First-principles data

compound  case  method  remark  IAO-derived net atomic charge q(Si) in the ground state [e]
SiO2 on Si(110)  Si atom (bonded to 4 O at 1.57 to 1.74 Å; 2.3 Å from the defect's centre; 2.3 Å into the amorphous SiO2 from the interface) at interstitial H (charge +1; 1.2 Å into the amorphous SiO2 from the interface) in a stack  HSE06  one small model of the interface  1.84